crystal, functional, remark, relative energy of the surface-bond-cleaving geometry versus the lowest-lying intact geometry [eV]
Cu_3 cluster on α-cristobalite SiO2(101) (4.9 Si-H/nm²), r2SCAN+rVV10, "this method missed its lab check; reactions weren't searched for, so a lower one may exist", -0.73